compound & space group & case & functional & calculated lowest direct band-gap energy E$_{dir}$ [eV] & expt. \\
\hline
titanium(III) oxide (Ti$_2$O$_3$) & R$\bar{3}$m, #166 & under 3 GPa pressure & PBE+U & 1.720 & - \\
4H-silicon carbide & - & uniaxial strain ε = +3% along [0001] & HSE06 hybrid DFT & 4.302 & unstrained SiC (3C, F-43m): smallest direct gap = 5.8 eV (X5v-X1c critical point transition, assigned with band calculation, reflectivity) \\